Simulation summary

Task: estimate the SG4 result for HfAuCu4 in F-43m.
Answer: heat of formation -0.29 eV per atom

Q: What does AM05 give for LaAg7O12 in Im-3 (remark: doubtful: it includes the strain energy of another functional's geometry)?
A: The heat of formation is -0.54 eV per atom.

Task: estimate the MS-B86bl result for V4N3 in I4/mmm.
Answer: heat of formation -0.90 eV per atom

Q: What does PBEsol give for Ag2HgSnS2Te2 in Aem2?
A: The heat of formation is -0.14 eV per atom.

Q: What does LDA give for Pd2AuAgSn4 in P-3m1 (remark: doubtful: it includes the strain energy of another functional's geometry)?
A: The heat of formation is -0.33 eV per atom.

Q: What does TM give for Li9Mg2CoO3 in P-3m1 (remark: doubtful: it includes the strain energy of another functional's geometry)?
A: The heat of formation is -0.71 eV per atom.

Q: What does PBEsol give for Zr3PtNiCuAl3 in P-6?
A: The heat of formation is -0.73 eV per atom.

Q: What does RPA@r2SCAN give for HgCu5 in P-62m?
A: The heat of formation is 0.05 eV per atom.